{"compound": "a-InGaO (In:Ga = 3:1)", "system": "O atom (bonded to 4 In; 2.98 Å from the defect) at interstitial H (charge -1; as a hydroxyl; nearest metals In at 2.5 Å, Ga at 2.7 Å, In at 2.8 Å, In at 2.8 Å and In at 3.1 Å)", "method": "DFT (r2SCAN)", "remark": "such values missed their lab check; a learned potential made the glass; metals trap two of the electrons, and in HSE06 such forms are almost never as stable as charge +1", "electric quadrupole coupling constant C_Q of the O-17 nucleus [MHz]": 2.63, "EFG asymmetry parameter η": 0.28}
{"compound": "a-InZnO (In:Zn = 1:3)", "system": "O atom (bonded to 1 In and 3 Zn; 3.91 Å from the defect) at interstitial H (charge -1; as H on metal; nearest metals Zn at 1.5 Å, Zn at 1.8 Å, Zn at 2.1 Å, Zn at 2.7 Å and Zn at 3.1 Å)", "method": "LAK on r2SCAN geometries", "remark": "such values missed their lab check; a learned potential made the glass; usually not the lowest form at this charge", "electric quadrupole coupling constant C_Q of the O-17 nucleus [MHz]": 3.18}
{"compound": "amorphous In-Ga-Zn-O (In:Ga:Zn = 2:1:2)", "system": "O atom (bonded to 1 In, 1 Ga and 2 Zn at 1.87 to 2.19 Å), sample 7, generated by quenching, no defect introduced", "method": "DFT (r2SCAN)", "remark": "such values missed their lab check; a learned potential made the glass", "electric quadrupole coupling constant C_Q of the O-17 nucleus [MHz]": 2.15, "EFG asymmetry parameter η": 0.74}
{"compound": "a-InGaO (In:Ga = 1:2)", "system": "O atom (bonded to 1 In and 2 Ga at 1.87 to 2.22 Å), sample 3, generated by quenching, no defect introduced", "method": "DFT (r2SCAN)", "remark": "such values missed their lab check; a learned potential made the glass", "electric quadrupole coupling constant C_Q of the O-17 nucleus [MHz]": 4.08, "EFG asymmetry parameter η": 0.33}
{"compound": "a-InGaO (In:Ga = 1:1)", "system": "O atom (bonded to 3 In and 1 Ga at 1.86 to 2.29 Å), sample 8, generated by quenching, no defect introduced", "method": "HSE06 on r2SCAN geometries", "remark": "such values missed their lab check; a learned potential made the glass", "electric quadrupole coupling constant C_Q of the O-17 nucleus [MHz]": -2.04}
{"compound": "amorphous In-Ga-Zn-O (In:Ga:Zn = 5:1:3)", "system": "O atom (bonded to 4 In at 2.10 to 2.55 Å), sample 5, generated by quenching, no defect introduced", "method": "DFT (r2SCAN)", "remark": "such values missed their lab check; a learned potential made the glass", "electric quadrupole coupling constant C_Q of the O-17 nucleus [MHz]": 3.94, "EFG asymmetry parameter η": 0.89}
{"compound": "amorphous In-Ga-Zn oxide (In:Ga:Zn = 2:1:3)", "system": "O atom (bonded to 4 Zn; 3.19 Å from the defect) at an O vacancy holding one H (charge -1; as H on metal; the missing O was bonded to 1 In and 3 Zn; nearest metals Zn at 2.0 Å, Zn at 2.2 Å, In at 2.2 Å, Zn at 2.4 Å and Zn at 3.2 Å)", "method": "HSE06 on r2SCAN geometries", "remark": "such values missed their lab check; a learned potential made the glass; it may ionize in a larger cell; metals trap two of the electrons, and in HSE06 such forms are almost never as stable as charge +1", "electric quadrupole coupling constant C_Q of the O-17 nucleus [MHz]": -1.82}
{"compound": "amorphous In-Ga-Zn-O (In:Ga:Zn = 3:1:1)", "system": "O atom (bonded to 3 In; 2.97 Å from the defect) at an O vacancy holding one H (charge +1; as H on metal; the missing O was bonded to 1 In and 2 Ga; nearest metals Ga at 1.9 Å, Ga at 2.2 Å, In at 2.8 Å, In at 3.4 Å and In at 3.5 Å)", "method": "DFT (r2SCAN)", "remark": "such values missed their lab check; a learned potential made the glass", "electric quadrupole coupling constant C_Q of the O-17 nucleus [MHz]": 4.46, "EFG asymmetry parameter η": 0.29}
{"compound": "a-GaZnO (Ga:Zn = 1:1)", "system": "O atom (bonded to 1 Ga and 3 Zn; 2.82 Å from the defect) at an O vacancy (charge 0; the missing O was bonded to 2 Ga and 1 Zn; nearest metals Zn at 1.5 Å, Ga at 1.6 Å, Ga at 2.5 Å, Zn at 3.0 Å and Ga at 3.3 Å)", "method": "LAK on r2SCAN geometries", "remark": "such values missed their lab check; a learned potential made the glass; the sign means little, as η is near 1", "electric quadrupole coupling constant C_Q of the O-17 nucleus [MHz]": -1.30}
{"compound": "a-GaZnO (Ga:Zn = 2:1)", "system": "O atom (bonded to 1 Ga and 3 Zn; 3.09 Å from the defect) at interstitial H (charge +1; as a hydroxyl; nearest metals Ga at 2.3 Å, Ga at 2.4 Å, Ga at 2.6 Å, Ga at 3.3 Å and Ga at 3.3 Å)", "method": "LAK on r2SCAN geometries", "remark": "such values missed their lab check; a learned potential made the glass", "electric quadrupole coupling constant C_Q of the O-17 nucleus [MHz]": -3.50}
{"compound": "amorphous In-Ga-Zn-O (In:Ga:Zn = 1:4:1)", "system": "O atom (bonded to 1 In and 2 Ga at 1.84 to 2.14 Å), sample 8, generated by quenching, no defect introduced", "method": "DFT (r2SCAN)", "remark": "such values missed their lab check; a learned potential made the glass", "electric quadrupole coupling constant C_Q of the O-17 nucleus [MHz]": 5.29, "EFG asymmetry parameter η": 0.33}
{"compound": "amorphous In-Zn oxide (In:Zn = 5:1)", "system": "O atom (bonded to 3 In and 1 Zn at 2.11 to 2.20 Å), defect-free, quenched sample 4", "method": "HSE06 on r2SCAN geometries", "remark": "such values missed their lab check; a learned potential made the glass", "electric quadrupole coupling constant C_Q of the O-17 nucleus [MHz]": 2.38}
{"compound": "a-InGaZnO4 (cooling rate 3 K/ps)", "system": "O atom (bonded to 2 Ga and 2 Zn; 2.78 Å from the defect) at interstitial H (charge -1; as a hydroxyl; nearest metals Ga at 2.4 Å, Ga at 2.4 Å, Zn at 2.6 Å, Ga at 3.2 Å and Ga at 3.3 Å)", "method": "LAK on r2SCAN geometries", "remark": "such values missed their lab check; a learned potential made the glass; it may ionize in a larger cell; metals trap two of the electrons, and in HSE06 such forms are almost never as stable as charge +1", "electric quadrupole coupling constant C_Q of the O-17 nucleus [MHz]": 2.95}
{"compound": "amorphous In-Ga-Zn oxide (In:Ga:Zn = 2:3:1)", "system": "O atom (bonded to 2 In, 1 Ga and 1 Zn at 1.89 to 2.30 Å), defect-free, quenched sample 3", "method": "DFT (r2SCAN)", "remark": "such values missed their lab check; a learned potential made the glass; the sign means little, as η is near 1", "electric quadrupole coupling constant C_Q of the O-17 nucleus [MHz]": -1.65, "EFG asymmetry parameter η": 0.91}
{"compound": "a-InGaO (In:Ga = 1:5)", "system": "O atom (bonded to 4 Ga; 3.03 Å from the defect) at an O vacancy (charge 0; the missing O was bonded to 3 Ga; nearest metals Ga at 1.4 Å, Ga at 1.7 Å, Ga at 2.8 Å, Ga at 3.1 Å and Ga at 3.3 Å)", "method": "DFT (r2SCAN)", "remark": "such values missed their lab check; a learned potential made the glass; includes a lasting rearrangement of the glass; the sign means little, as η is near 1", "electric quadrupole coupling constant C_Q of the O-17 nucleus [MHz]": 2.70, "EFG asymmetry parameter η": 0.93}
{"compound": "a-InZnO (In:Zn = 2:1)", "system": "O atom (bonded to 2 In and 2 Zn at 1.93 to 2.30 Å), sample 8, generated by quenching, no defect introduced", "method": "DFT (r2SCAN)", "remark": "such values missed their lab check; a learned potential made the glass; the sign means little, as η is near 1", "electric quadrupole coupling constant C_Q of the O-17 nucleus [MHz]": 2.62, "EFG asymmetry parameter η": 0.97}